Calculated properties

Zn segregant at the Al-terminated Cu(111)/α-Al2O3(0001) coincidence interface, site of lowest segregation energy, one solute atom per 0.72 nm², near-coincidence match of 13:4 surface cells, in-plane rotation 13.9°, misfit accommodated by straining Al2O3 -4.2% and -4.2% | DFT (r2SCAN) (remark: an idealized interface, with no sites tried inside the Al2O3) | nearest O neighbour distance from the Zn solute: 2.00 Å | nearest Cu neighbour distance from the Zn solute: 2.28 Å | nearest Al neighbour distance from the Zn solute: 2.71 Å | net Bader charge of the Zn solute: 0.76 e | Voronoi atomic volume of segregated Zn: 11.9 Å3